a-Al2O3-SiO2-La2O3-Y2O3 (29.4 mol% Al2O3, 17.5 mol% La2O3 and 11.9 mol% Y2O3, balance SiO2) by DFT-r2SCAN (remark: a learned potential made the glass) -> static dielectric constant 11.746
amorphous Ti61La31Si8 oxide by DFT-r2SCAN (remark: a learned potential made the glass) -> static dielectric constant 21.908
a-In0.76Ga0.24O1.5 by r2SCAN+rVV10 (remark: a learned potential made the glass) -> density 6.542 g/cm³, Young's modulus 107.820 GPa, mean coordination of the cations 5.417, mean bond length 2.111 Å, formation energy -1.824 eV/atom
a-SiO2-K2O-MgO (24.9 mol% MgO and 13 mol% K2O, balance SiO2) by r2SCAN+rVV10 (remark: a learned potential made the glass) -> density 2.44 g/cm³